First-principles data

Within PBEsol+D3(BJ), a Ba dopant on a La site in tetragonal LaAlTe₃ (space group I-4m2, tetragonal) (1 out of 5) (remark: doubtful: it includes the strain energy of another functional's geometry) is found to have an energy of substitution of 0.55 eV.
Within DFT (PBEsol), a Si dopant on a Ga site (site 2 of 3) in rhombohedral ordered Ga₁.₅Al₀.₅O₃ (space group R3, rhombohedral) (1 out of 12) is found to have an energy of substitution of 0.09 eV.
Within DFT (LDA), an Al dopant on a Hg site (site 2 of 3) in trigonal Cd₃Hg₃S₅Se (space group P3m1, trigonal) (1 out of 9) (remark: doubtful: it includes the strain energy of another functional's geometry) is found to have an energy of substitution of -1.30 eV.
Within PET-OMat-S+D3(BJ) (machine-learned potential), a P dopant on a Se site (site 2 of 3) in trigonal SnSSe (space group P3m1, trigonal) (1 out of 12) is found to have an energy of substitution of 1.62 eV.
Within DFT (PBE), a C dopant on a N site in δ-WN (space group P-6m2, hexagonal) (1 out of 18) (remark: doubtful: it includes the strain energy of another functional's geometry) is found to have an energy of substitution of -0.53 eV.
A Ca dopant on an Y site (20-fold site) in hexagonal YCo₄B (space group P6/mmm, hexagonal) (1 out of 6) was studied in DFT (PBEsol), where its energy of substitution equals 1.34 eV.
A Sc dopant on a Ti site in orthorhombic Ti₂CoNiSi₈ (space group Cmmm, orthorhombic) (1 out of 4) was studied in DFT (LDA) (remark: doubtful: it includes the strain energy of another functional's geometry), where its energy of substitution equals 0.17 eV.
Within PET-OMAD-S (machine-learned potential), a Bi dopant on a W site in monoclinic ordered W₀.₅Mo₀.₅Te₂ (space group P2₁/m, monoclinic) (1 out of 4) (remark: doubtful: it includes the strain energy of another functional's geometry) is found to have an energy of substitution of 1.93 eV.
An As dopant on a Ge site (site 1 of 9) in triclinic ordered Ge₀.₇₅Si₀.₂₅ (space group P1, triclinic) (1 out of 27) was studied in DFT (LDA) (remark: doubtful: it includes the strain energy of another functional's geometry), where its energy of substitution equals 0.63 eV.
Within optB88-vdW, an I dopant on a Se site (site 2 of 4) in hexagonal NbW₃Se₈ (space group P-6m2, hexagonal) (1 out of 24) (remark: doubtful: it includes the strain energy of another functional's geometry) is found to have an energy of substitution of 1.56 eV.
Within DFT (PBEsol), a Sc dopant on a Sr site in trigonal SrCd₂As₂ (space group P-3m1, trigonal) (1 in every 6, with +1.2% equibiaxial strain parallel to (0001) in the ordered crystal's frame) (remark: doubtful) is found to have an energy of substitution of 1.41 eV.
Within DFT (PBEsol), Fe substituting for Ni in NbNiSi (space group F-43m) (1 in 8) is found to have an energy of substitution of -1.15 eV.
An In dopant on a Cd site (site 1 of 4) in rhombohedral Cd₆SSe₅ (space group R3, rhombohedral) (1 out of 12) was studied in DFT (r2SCAN), where its energy of substitution equals 1.05 eV.
A Cl dopant on a Se site (next to 3 Mo) in trigonal TaMoS₂Se₂ (space group P3m1, trigonal) (1 out of 8) was studied in rev-vdW-DF2, where its energy of substitution equals 0.26 eV.
P substituting for S (site 1 of 3) in Ta2PdS6 (space group C2/m) (1 in 18) was studied in DFT (LDA) (remark: doubtful: it includes the strain energy of another functional's geometry), where its energy of substitution equals 1.97 eV.
Within AM05, an As dopant on a S site (site 3 of 3) in trigonal ordered CdS₀.₇₅Se₀.₂₅ (space group P3m1, trigonal) (1 out of 12) (remark: doubtful: it includes the strain energy of another functional's geometry) is found to have an energy of substitution of 2.25 eV.